Computed values

| formula | space group | case | method | E_form [eV] |
|---|---|---|---|---|
| Li2BeO2 | I-42d | neutral O vacancy, O-rich | DFT (r2SCAN) | 7.5 |
| Ag5Ga6O12 | P21/m, no. 11 | neutral O-site vacancy (VO), O-rich conditions | DFT (r2SCAN) | 0.3 |
| V2W10N13 | I4/mmm, no. 139 | neutral N-site vacancy (v_N), N-rich conditions | DFT (r2SCAN) | 1.6 |
| MnFe3Al4 | I4/mmm, no. 139 | neutral Fe-site vacancy (VFe), Fe-rich conditions | DFT (r2SCAN) | 0.4 |
| PbHfO3 | R-3 | neutral O vacancy, O-rich | DFT (r2SCAN) | 5.5 |
| Hf2TaN3 | I4/mmm, no. 139 | neutral N-site vacancy (VN), N-rich conditions | DFT (r2SCAN) | 0.5 |
| CsAlGeO4 | Pna21, no. 33 | neutral O-site vacancy (VO), O-rich conditions | DFT (r2SCAN) | 4.4 |
| LiBeVO4 | I-4, no. 82 | neutral O-site vacancy (v_O), O-rich conditions | r2SCAN+U | 5.7 |
| Y4CuAu3Si4 | P63/mmc, no. 194 | neutral Cu-site vacancy (VCu), Cu-rich conditions | DFT (r2SCAN) | 1.5 |
| PbSc2ZrS6 | C2/m, no. 12 | neutral S-site vacancy (VS), S-rich conditions | r2SCAN+rVV10 | 3.8 |
| NaSr5GeSe5 | Cm, no. 8 | neutral Se-site vacancy (VSe), Se-rich conditions | DFT (r2SCAN) | 4.2 |
| Be49C17N10 | Cm, no. 8 | neutral N-site vacancy (VN), N-rich conditions | DFT (r2SCAN) | 5.4 |
| Na9Li3BiNb3O16 | R3m, no. 160 | neutral O-site vacancy (VO), O-rich conditions | DFT (r2SCAN) | 1.8 |
| BaSrYCu4O8 | Amm2 | neutral O vacancy, O-rich | DFT (r2SCAN) | 2.1 |
| Ba10Au3I17 | P21/m, no. 11 | neutral I-site vacancy (VI), I-rich conditions | r2SCAN+rVV10 | 3.2 |
| Zr15WO9N16 | R3, no. 146 | neutral N-site vacancy (VN), N-rich conditions | DFT (r2SCAN) | 1.5 |
| chalcopyrite lithium aluminum ditelluride | - | neutral Li-site vacancy (VLi), Li-rich conditions | r2SCAN+rVV10 | 3.0 |
| Sr4Bi2Te | I-42d, no. 122 | neutral Te-site vacancy (VTe), Te-rich conditions | r2SCAN+rVV10 | 4.6 |
| Ag2MgSnTe4 | I-42m, no. 121 | neutral Te-site vacancy (VTe), Te-rich conditions | r2SCAN+rVV10 | 1.7 |
| ordered Hf0.25Ti0.75N | Cmmm, no. 65 | neutral N-site vacancy (VN), N-rich conditions | DFT (r2SCAN) | 3.0 |
| Mn2FeCr5N8 | P4/mmm | neutral N vacancy, N-rich | DFT (r2SCAN) | 0.3 |
| Ra3SnSi3Se | C2/m, no. 12 | neutral Se-site vacancy (VSe), Se-rich conditions | r2SCAN+rVV10 | 4.6 |
| CaInN | P63mc, no. 186 | neutral N-site vacancy (VN), N-rich conditions | DFT (r2SCAN) | 2.7 |
| Li4AgGaAs2Se | Cccm, no. 66 | neutral Se-site vacancy (VSe), Se-rich conditions | hybrid DFT (HSE06) | 4.7 |